Simulation summary

With DFT (r2SCAN), we obtain for P on O's site in cubic Sc2O3 (Ia-3) a d_min(P–O), q = +7 of 1.52 Å and a P off-site displacement, q = +7 of 2.19 Å.